First-principles data

| Formula | System | Functional | Remark | Mean energy of the Sb p level in the valence band (above the valence band edge) [eV] | Bottom of the Sb p level in the valence band (above the valence band edge) [eV] | Top of the Sb p level in the valence band (above the valence band edge) [eV] | Filling of the Sb p level in the valence band [%] | Share on Sb of the Sb p level in the valence band [%] |
|---|---|---|---|---|---|---|---|---|
| 4H-SiC (P63mc) at a substitutional Sb doping level of 7.6×10²⁰/cm³ (1.56% of C lattice sites) | charge-neutral periodic doping, hexagonal site bonded to 4 silicon atoms, cell fixed to the undoped r2SCAN lattice, dopant site symmetry 3m, no spin-orbit interaction | HSE06 on r2SCAN geometries | not checked against measurements; another form is close in energy, and other methods may prefer it; the valence band edge is ill-defined | -0.18 | -0.27 | -0.09 | 100 | 28 |